Simulation summary

## BaV2O2F8 (space group P-1)
HSE06 results
energy of formation: -3.15 eV/atom

## K$_{2}$Fe$_{2}$TiO$_{6}$ (space group #20)
HSE06 results
net moment: 0.00 μB/atom

## InSbSe (space group #6)
HSE06 results
computed least direct gap: 1.67 eV
computed band gap with spin-orbit coupling: 1.31 eV

## TcNi$_{2}$B$_{2}$ (space group #12)
r²SCAN results
bulk modulus: 279 GPa

## Hf$_{2}$VMn$_{3}$ (space group #194)
r2SCAN+rVV10 results
volume: 15.3 Å³/atom

## YRuVO$_{6}$ (space group #7)
r2SCAN+rVV10 results
net moment: 0.00 μB/atom

## Cs$_{8}$CrO$_{5}$(N$_{3}$)$_{3}$F (space group #5)
r²SCAN results
bulk modulus: 9 GPa

## NbFeNiAs (space group #11)
r2SCAN+rVV10 results
remark: the magnetic order is undecided
largest atomic moment: 2.89 μB
magnetisation: 0.55 T
size of the spin polarisation at Fermi level: 10 %
lead of parallel spins over the best other order: 0.0 meV per magnetic atom

## Cs$_{2}$Cd$_{3}$S$_{6}$ (space group #15), (11$\bar{1}$) face
r2SCAN+rVV10 results
surface energy: 0.38 J/m2

## ThMn2Si2 (space group I4/mmm)
r²SCAN results
bulk modulus: 106 GPa

## Ti2CO2 (space group P21/m)
r2SCAN+rVV10 results
density: 4.43 g/cm³
energy above competing phases: 100 meV/atom
cohesive energy: 7.00 eV/atom
states at Fermi level: 0.06 per eV per atom

## Ni$_{2}$HfO$_{5}$ (space group #2)
r2SCAN+U results
density: 6.70 g/cm³

## Na$_{2}$NiCoO$_{4}$ (space group #13), (10$\bar{1}$) face
r²SCAN results
surface energy: 0.82 J/m2

## chalcopyrite CuBSe$_{2}$ (space group #122)
r²SCAN results
shear modulus: 54 GPa
Young's modulus: 137 GPa

## cementite-type tricobalt carbide
r²SCAN results
net moment: 0.98 μB/atom

## SnSF$_{2}$ (space group #82)
r2SCAN+rVV10 results
energy of formation: -1.78 eV/atom

## Zr$_{2}$Sb$_{2}$O$_{7}$ (space group #9)
HSE06 results
computed least direct gap: 4.13 eV
computed band gap with spin-orbit coupling: 4.02 eV

## Fe$_{11}$CuAl$_{22}$ (space group #99)
r²SCAN results
shear modulus: 110 GPa
Young's modulus: 255 GPa

## B$_{46}$C$_{13}$ (space group #1)
r²SCAN results
shear modulus: 227 GPa
Young's modulus: 524 GPa

## HfSn$_{2}$O$_{6}$ (space group #60)
r2SCAN+rVV10 results
volume: 11.9 Å³/atom

## Na$_{2}$CoAlO$_{4}$ (space group #74), (001) face, spin-unpolarized
r²SCAN results
surface energy: 0.94 J/m2

## MgZrWN$_{4}$ (space group #62), spin-unpolarized
r²SCAN results
computed band gap: 1.99 eV

## Mo$_{9}$Ge (space group #12)
r²SCAN results
energy of formation: 0.02 eV/atom

## iron trialuminide (FeAl$_{3}$) (space group #123)
r²SCAN results
bulk modulus: 120 GPa